First-principles data

According to r2SCAN, the (001) surface of Ir1 Si1 (P213, #198) (7.1 Å slab) has a mean distance to the nearest neighbour of 2.418 Å, a distance between the film's outermost nuclei of 5.329 Å and a shortest distance between two atoms of 2.375 Å.

At the PBE+D3(BJ) level, a sheet of alpha-TiNI (Pmmn) (1 layer) shows a mean distance to the nearest neighbour of 2.275 Å, a height between the outermost atoms of 5.789 Å, a lattice constant a of 3.506 Å and a lattice constant b of 3.944 Å.

At the PBE level, the (110) surface of Cu3 Fe1 (P4/mmm, #123) (5.4 Å slab) shows a surface energy of 1.65 J/m2.

According to HSE06@PBE, In2SeS (R3m) has a calculated widest gap near the Fermi level of 1.080 eV and a calculated gap between filled and empty levels of 1.080 eV.